DFT (r2SCAN) predicts that ordered Sn₀.₅Si₂.₅N₄ (space group R-3m) has a unit-cell edge length a of 5.606 angstrom and a cell parameter along the c axis of 14.00 angstrom.
DFT (PBEsol) predicts that a (11-20)-oriented GdN₃Y₂ surface (space group P-3m1) (6.9 Å slab) has a surface formation energy of 2.1 J m⁻².
DFT-LDA predicts that Sb_S in a sheet of gallium(II) sulfide (1 out of 18) (remark: doubtful) has an electron work function of 5.8 eV.
hybrid DFT (HSE06) gives P substituting for Sn in SrGaSnH (space group P3m1) (1 in 9) (remark: doubtful) a net spin magnetic moment per cell of 1 μ_B.
DFT (PBE) predicts that Nb₂O₈TiW (space group Pm) has a DOS within ~0.4 eV of EF of 0.471 states/eV per atom.
DFT (PBEsol) predicts that the (110) surface of IrInBi (space group F-43m) (9.1 Å film) has a DOS within ~0.2 eV of EF of 0.553 states/eV per atom.
MACE-MPA-0+D3(BJ) (machine-learned potential) gives Cl_S (next to 3 W) in ordered Mo₀.₅W₀.₅S₂ (space group P-6m2) (1 out of 16) a substitution energy of 0.6 eV.
DFT (PBE) gives the (110) surface of MgHfN2 (space group I-42d) (6.9 Å film) a nearest-neighbor distance averaged over all atoms of 2.017 angstrom, a z_max − z_min of the slab's atomic positions of 5.265 angstrom and a minimum interatomic distance of 1.932 angstrom.